Simulation summary

(101) surface of α-cristobalite SiO$_{2}$ with 4.9 Q³ silanols/nm², band of the O-H stretch of OH bonded to Hf (the 3rd highest in wavenumber of 3 such; one mode per cell) at the reacting site before the step Hf-O-H* + InMe3 → Hf-O-InMe2* + CH4 (earlier: HfCl4 binds at O-H and loses Cl as HCl, then H2O replaces the grafted group's Cl with OH, releasing HCl (three times)), lateral cell size 1.6 nm² by rev-vdW-DF2 (remark: not checked against measurements) -> infrared intensity (per cell, field normal to the surface) 18 km/mol